At the transition-state theory on ωB97M-V//r2SCAN+rVV10 level, the reaction O-H* + Mo(MeCp)(CO)2(NO) → O-Mo(CO)2(NO)* + MeCpH (Mo(MeCp)(CO)2(NO) = dicarbonyl(methylcyclopentadienyl)(nitrosyl)molybdenum) at a full inhibitor layer of (dimethylamino)trimethylsilane (bound by SiMe3(NMe2) + H* → SiC3H9* + C2H7N; 2.8 per nm²), less one molecule per cell, on amorphous SiO2 with 4.1 OH per nm² (1.45 nm² cell, gas at 10 Pa) (remark: not checked against measurements; includes a rearrangement of the surface; one patch of a glass that a learned potential made; the slab has a lower form; with estimated vibrations) shows an Arrhenius activation energy for desorption of the gaseous product at 250 °C of 0.72 eV and a log10 k in s⁻¹ for the product desorption step at 250 °C of 10.6.

At the transition-state theory on rev-vdW-DF2//r2SCAN+rVV10 level, the reaction [CH3S]* + HfCl4 → Cl* + [CH3S]HfCl3 at a full inhibitor layer of methanethiol (bound by MeSH + OH* → CH3S* + H2O; 3.3 per nm²), less one molecule per cell, on amorphous HfO$_2$ surface with an OH density of 6.7 nm⁻² (1.19 nm² cell, gas at 10 Pa) (remark: not checked against measurements; in the adsorbed product the ligand only bridges to the surface; one patch of a glass that a learned potential made; with estimated vibrations) shows an Arrhenius activation energy for desorption of the gaseous product at 250 °C of 1.36 eV and a log10 k in s⁻¹ for the product desorption step at 250 °C of 6.1.

According to transition-state theory on rev-vdW-DF2//r2SCAN+rVV10, the reaction C2H2N3* + H2O → triazole + OH* at a full inhibitor layer of 1,2,4-triazole (bound by triazole + NH2* → C2H2N3* + NH3; 3.4 per nm²) on a-Si$_3$N$_4$ with an areal density of 4.3 per nm² for NH$_2$ and 4.3 per nm² for NH (1.16 nm² cell, gas at 10 Pa) (remark: r2SCAN+rVV10 missed its lab check on layers' densities and losses; its edge-sharing tetrahedra may be unusually reactive; one patch of a glass that a learned potential made; the slab has a lower form) has an Arrhenius activation energy for desorption of the gaseous product at 250 °C of 0.87 eV and a log10 k in s⁻¹ for the product desorption step at 250 °C of 8.4.

At the transition-state theory on r2SCAN+rVV10 level, the reaction MoOCl(μ-O)* + H2 → MoHO(μ-O)* + HCl on Si(100)-(2×1), with one H on each dimer atom, carrying the product of Si-H* + MoO2Cl2 → Si-MoO2Cl* + HCl (with one of its O inserted into a bond of the surface) (1.18 nm² cell, gas at 10 Pa) (remark: not checked against measurements; the precursor's own reaction is doubtful) shows an Arrhenius activation energy for desorption of the gaseous product at 250 °C of 0.49 eV, a log10 of the pre-exponential of the product desorption step in s⁻¹ at 250 °C of 16.2 and a log10 k in s⁻¹ for the product desorption step at 250 °C of 11.5.

According to transition-state theory on rev-vdW-DF2//r2SCAN+rVV10, the reaction [C4H9S]* + GaMe3 → Me* + [C4H9S]GaMe2 (GaMe3 = trimethylgallium) at a full inhibitor layer of butanethiol (bound by BuSH → C4H9S* + ½ H2; 5.6 per nm²), less one molecule per cell, on clean TiN (100) facet (1.78 nm² cell, gas at 10 Pa) (remark: not checked against measurements; in the adsorbed product the ligand only bridges to the surface; the reference layer relaxed to a lower form; the separated products may be too high; with estimated vibrations) has an Arrhenius activation energy for desorption of the gaseous product at 250 °C of 1.17 eV and a log10 k in s⁻¹ for the product desorption step at 250 °C of 9.2.

According to transition-state theory on HSE06-D3(BJ)//r2SCAN+rVV10, the reaction RuCp2 → C10H9Ru* + H* (by C-H scission, and then H2O leaves to the gas, taking the surface's OH with it; RuCp2 = bis(cyclopentadienyl)ruthenium) on amorphous MoO3 with 4.1 OH per nm² (a model of molybdenum's native oxide) (1.46 nm² cell, gas at 10 Pa) (remark: not checked against measurements; a structure isn't fully relaxed; its electronic state is in doubt; one patch of a glass that a learned potential made; the path was followed in a higher electronic state; with estimated vibrations) has an Arrhenius activation energy for desorption of the gaseous product at 250 °C of 1.70 eV and a log10 k in s⁻¹ for the product desorption step at 250 °C of 0.8.